formula & symmetry & system & method & result \\
\hline
orthorhombic Sr2MgSe3 & Pnma & - & r2SCAN+rVV10 & average net Bader charge per Sr atom 1.52 e; average net Bader charge per Mg atom 1.64 e; average net Bader charge per Se atom -1.56 e \\
orthorhombic Ni3In & Pmmn & - & DFT-r2SCAN & plasma frequency 2.95 eV; root-mean-square Fermi velocity 2.17 ×10⁵ m/s; product of electrical resistivity ρ and carrier mean free path λ 13.7 ×10⁻¹⁶ Ω m²; lowest plasma frequency ω_p 2.62 eV; maximum plasma energy ħω_p 3.23 eV; ρ × λ (best axis) 12.4 ×10⁻¹⁶ Ω m² \\
Ti2MoS4 & C2/m & - & DFT-r2SCAN & largest sphere-integrated spin magnetic moment 1.31 Bohr magnetons \\
tetragonal Ti4ON & I41md & - & DFT-r2SCAN & magnitude of e²qQ/h at the N site 0.127 MHz; highest N NQR frequency 0.102 MHz \\
trigonal Sr3Al2ZrO9 & P-3m1 & - & DFT-r2SCAN & calculated E_gap 0.00 eV \\
orthorhombic Ba3Cu2O5 & Immm & - & DFT-r2SCAN & average volume of barium atoms by Bader partitioning 23.0 Å3; average volume of copper atoms by Bader partitioning 12.8 Å3; average volume of oxygen atoms by Bader partitioning 13.5 Å3 \\
monoclinic AcNpO4 & C2/c & - & r2SCAN+U & average net Bader charge per Ac atom 2.32 e; average net Bader charge per Np atom 2.69 e; average net Bader charge per O atom -1.25 e \\
rhombohedral Ba2Ta3WO12 & R-3m & - & r2SCAN+U & volume 15.6 Å3/atom \\
Ca3Rh2Cu & P4/mmm & - & DFT-r2SCAN & energy width ΔE of the hyperbolic window 0.00 eV; mean interband ε″ (800–2500 nm) 42 \\
monoclinic Tl2PbNp3O12 & C2/m & - & r2SCAN+U & average net Bader charge per Tl atom 0.85 e; average net Bader charge per Pb atom 1.50 e; average net Bader charge per Np atom 2.93 e; average net Bader charge per O atom -1.00 e \\
orthorhombic V3CrFe2 & Cmmm & - & DFT-r2SCAN & 3d-projected electron count per V site in the occupied bands 3.9; centroid of the occupied V 3d PDOS (E_F = 0) -2.19 eV; 3d-projected electron count per Cr site in the occupied bands 5.2; centroid of the occupied Cr 3d PDOS (E_F = 0) -2.06 eV; 3d-projected electron count per Fe site in the occupied bands 6.7; centroid of the occupied Fe 3d PDOS (E_F = 0) -3.06 eV \\
monoclinic La6Co3In & P21/m & - & DFT-r2SCAN & maximum ρλ over the transport axes 73.4 ×10⁻¹⁶ Ω m² \\
MgV2O2F6 & P1 & - & r2SCAN+U & average volume of magnesium atoms by Bader partitioning 5.0 Å3; average volume of vanadium atoms by Bader partitioning 7.0 Å3; average volume of oxygen atoms by Bader partitioning 15.5 Å3; average volume of fluorine atoms by Bader partitioning 15.9 Å3 \\
orthorhombic LiCuPuSe3 & Cmcm & - & DFT-r2SCAN & largest sphere-integrated spin magnetic moment 4.33 Bohr magnetons; altermagnetic stabilisation energy, min E_other − min E_AM -30 meV per magnetic atom \\
cubic ScPdAuZn & F-43m & - & DFT-r2SCAN & Sc 3d projected DOS at the Fermi level (states/eV per Sc atom) 0.78; Pd 4d projected DOS at the Fermi level (states/eV per Pd atom) 0.18; Au 5d projected DOS at the Fermi level (states/eV per Au atom) 0.076; Zn 3d projected DOS at the Fermi level (states/eV per Zn atom) 0.006 \\
triclinic C24H24N2O8 & P-1 & - & r2SCAN+rVV10 & volume 8.9 Å3/atom \\
Cu2SnS2 & Pm & - & DFT-r2SCAN & average volume of copper atoms by Bader partitioning 13.9 Å3; average volume of tin atoms by Bader partitioning 25.0 Å3; average volume of sulfur atoms by Bader partitioning 23.3 Å3 \\
tetragonal ScMgSb & P4/nmm & - & DFT-r2SCAN & CIE L* 73; redness (a*) -5; b* 4; chroma C* 7 \\
K2NpPuSe4 & P2/m & - & r2SCAN+rVV10 & minimum plutonium–selenium bond distance d_min 2.94 angstrom; minimum neptunium–selenium bond distance d_min 2.95 angstrom; minimum potassium–selenium bond distance d_min 3.30 angstrom \\
orthorhombic Sc2ZrNiCu2Ga3 & Amm2 & - & DFT-r2SCAN & formation energy per atom -0.57 eV atom⁻¹ \\
orthorhombic Y2AlGe & Amm2 & - & DFT-r2SCAN & bulk modulus B 77 GPa \\
hexagonal EuSi2 (europium disilicide) & P6/mmm & - & DFT-r2SCAN & unscreened free-carrier plasma energy ħω_p 3.28 eV; unscreened plasma energy (minimum over polarisation directions) 2.52 eV; lowest plasmon frequency 14.64 eV; −ε′/ε″ (633 nm) 0.91; total solar absorptance of an opaque surface 36 %; fraction of daylight transmitted by a 10-nm-thick film 32 % \\
Heusler Ru2HfSn & - & 119Sn Mössbauer spectrum & DFT-r2SCAN & Sn Mössbauer isomer shift with respect to CaSnO3 or SnO2 1.21 mm/s; tin quadrupole splitting Δ 0.00 mm/s \\
rhombohedral BiScTe3 & R3m & - & r2SCAN+rVV10 & average net Bader charge per Bi atom 0.76 e; average net Bader charge per Sc atom 1.68 e; average net Bader charge per Te atom -0.81 e \\